Formula; Symmetry; Theory; CIE L*; Colour parameter a*; CIELAB b*; Chroma in the CIE L*a*b* colour space
ScFeIr intermetallic; Imma, #74; r2SCAN meta-GGA; 80; 0.00; 1; 1
LaPd2Au intermetallic; Pmma, #51; r2SCAN meta-GGA; 76; 2; 4; 4
Ca2SiN2; Cmce; r2SCAN meta-GGA; 49; -1; -6; 6
Sr2Rh3IrSn4; P-4m2; r2SCAN meta-GGA; 78; -1; 8; 8
W2CoB2; Immm; r2SCAN meta-GGA; 78; 0.00; 3; 3
SrNi3Zn2 intermetallic; P6/mmm, #191; r2SCAN meta-GGA; 80; 3; 13; 13
Y3Ag3In8 intermetallic; Immm, #71; r2SCAN meta-GGA; 82; 1; -1; 2
LaAu2 intermetallic; P6/mmm, #191; r2SCAN meta-GGA; 77; 6; 6; 8
BaSr2Sn6; P6/mmm; r2SCAN meta-GGA; 77; 1; 7; 8
Zr2Ru5SiB2; P4/mbm, #127; r2SCAN meta-GGA; 75; 0.00; 0.00; 1
lanthanum rhodium zinc antimonide La2Rh3ZnSb4; P-4m2, #115; r2SCAN meta-GGA; 73; 0.00; 0.00; 0.00
Nb5Ru6Ga; C2/m; r2SCAN meta-GGA; 81; 0.00; -1; 1